First-principles data

When a Ta atom (bonded to 5 N at 2.05 to 2.18 Å; 2.2 Å from the defect's centre; in the electrode's outer plane) at an O vacancy (2.0 Å into the amorphous Al2O3 from the electrode's outer plane) in a stack of TaN(001)/a-Al2O3/TaN(001) stack with 4.8 extra O atoms per nm² is calculated with PBEsol ΔSCF on r2SCAN geometries (remark: atoms' shifts narrowly missed their lab check; one small model of the interface; the stack has a lower, rebuilt form; includes a wider rearrangement of the stack), the Ta 4f core-level shift relative to the free TaF5 molecule (solid BE from E_F, molecular BE from E_vac) is -11.04 eV, the Ta 4f CLS vs. the average BE in the defect-free electrode interior is 0.24 eV, the initial-state contribution to the Ta 4f core-level shift relative to the mean line position inside the electrode without the defect is 0.20 eV and the Ta 4f BE shift due to core-hole screening, relative to the mean line inside the electrode with the defect absent is 0.04 eV.